Si–O bond cleavage in SiH(OH)2–OSiH3 (HSQ cluster model) by HF in aqueous solution, 3 extra explicit H2O, [etchant] = 1 M, associative pathway
functional: ωB97M-V/C-PCM//B3LYP-D4
remark: this method missed its lab check
Gibbs energy of the reactant complex relative to the separated reactants (25 °C): 23.2 kJ/mol
Gibbs energy of the first transition state relative to the separated reactants (Si-F forms and H transfer, 25 °C): 60.2 kJ/mol
Gibbs energy of the first intermediate relative to the separated reactants (adduct, 25 °C): 47.5 kJ/mol
Gibbs energy of the second intermediate relative to the separated reactants (adduct, 25 °C): 32.8 kJ/mol
Gibbs energy of the product complex relative to the separated reactants (25 °C): 12.3 kJ/mol

nitrogen substituting for oxygen in amorphous In2O3, O site originally coordinated by four In atoms at 2.10, 2.18, 2.21 and 2.22 Å
functional: r²SCAN
remark: a learned potential made the glass; not checked against measurements, and a related check on crystals missed; a single hole may be bound too weakly; one site in one model
transition level below conduction band (+1/0): -0.17 eV
transition level below conduction band (0/-1): 0.06 eV
transition level above valence band (+1/0): 1.12 eV
transition level above valence band (0/-1): 0.89 eV

3-layer stack of GaS in AbbA CaaC AbbA stacking, site order: bottom to top, uppercase = anion
functional: HSE06 on r2SCAN+rVV10 geometries
remark: not checked against measurements
theoretical band gap: 2.67 eV

formation of the CrOCl⁺/Cl⁻ ion pair in electron collisions with free CrOCl2 molecules
functional: PBE0-D3(BJ)//ωB97X-D3(BJ)
remark: not checked against measurements; a ground state's spin is unsure
thermochemical threshold energy at 0 K: 9.34 eV